DFT results

SrVO2(PO4) (space group P21/c) by r2SCAN meta-GGA → square root of the per-axis mean-square displacement (MSD) of Sr at 0 K 0.042 Å, square root of the per-axis mean-square displacement (MSD) of V at 0 K 0.039 Å, square root of the per-axis mean-square displacement (MSD) of P at 0 K 0.041 Å, square root of the per-axis mean-square displacement (MSD) of O at 0 K 0.059 Å
Y3MnGaS7 (space group P63) by r2SCAN meta-GGA → square root of the per-axis mean-square displacement (MSD) of Y at 0 K 0.042 Å, square root of the per-axis mean-square displacement (MSD) of Mn at 0 K 0.049 Å, square root of the per-axis mean-square displacement (MSD) of Ga at 0 K 0.042 Å, square root of the per-axis mean-square displacement (MSD) of S at 0 K 0.051 Å
LiGaI3 (space group #11) by r2SCAN+rVV10 → square root of the per-axis mean-square displacement (MSD) of Li at 0 K 0.125 Å, square root of the per-axis mean-square displacement (MSD) of Ga at 0 K 0.049 Å, square root of the per-axis mean-square displacement (MSD) of I at 0 K 0.049 Å
Y3MgAlS7 (space group P63) by r2SCAN meta-GGA → square root of the per-axis mean-square displacement (MSD) of Y at 0 K 0.042 Å, square root of the per-axis mean-square displacement (MSD) of Mg at 0 K 0.055 Å, square root of the per-axis mean-square displacement (MSD) of Al at 0 K 0.051 Å, square root of the per-axis mean-square displacement (MSD) of S at 0 K 0.051 Å